Calculated properties

Formula & Case & Functional & Remark & Result \\
\hline
wurtzite-type AlN with magnesium substituted on 4.17% and zirconium on 4.17% of the cation sites & 0 GPa, Al$_{44}$Mg$_2$Zr$_2$N$_{48}$ quasirandom supercell, single configuration, one polar domain & LDA & the same calculation in r2SCAN+rVV10 missed its lab check & piezoelectric charge coefficient (d33) 8.1 pm/V; piezoelectric charge coefficient (d31) -3.2 pm/V; piezoelectric charge coefficient (d15) -3.4 pm/V; substrate-clamped piezoelectric response d33,f along c 5.76 pm/V \\
aqueous equilibrium [Sb(OH)4]⁻ + C2H2O4 ⇌ [Sb(C2O4)(OH)2]⁻ + 2 H2O & ligand, in any protonation state: oxalate & r²SCAN-D4/SMD//B3LYP-D4 with 12 explicit outer waters & not checked against measurements, and ωB97M-V/SMD's mean absolute error on binding constants is 1.8 log units & log K value for the reaction at 25 °C 14.5 \\